* Ca2SnBr6 in P-31m, No. 162: HSE06 hybrid DFT calculated layer band gap 4.24 eV
* stannite-type Cu2HgSnS4, dilute Pd impurity: r2SCAN meta-GGA (remark: it replaces Hg) heat of solution at saturation 1.21 eV, change of volume -10.4 Å³ per solute atom, solute moment 0.5 μB